We ran PBE+D3 on Sn2LaKO6 [P4/mmm, no. 123] (remark: doubtful: it includes the strain energy of another functional's geometry) and found that its formation energy from the elements is -2.15 eV atom⁻¹.
We ran DFT (r2SCAN) on LaGa3 [Pm-3m] and found that its formation energy from the elements is -0.47 eV atom⁻¹.
When AuIn [P4/mmm] is calculated with PBE+D3(BJ), the formation energy from the elements is -0.11 eV atom⁻¹. In the lab, AuIn (phase not stated) shows a formation enthalpy of -10.8 kcal/mol (298.15 K).
We ran PET-MAD-S 1.6+D3(BJ) (machine-learned potential) on Sc2InN3 [Immm, no. 71] and found that its formation energy from the elements is -1.53 eV atom⁻¹.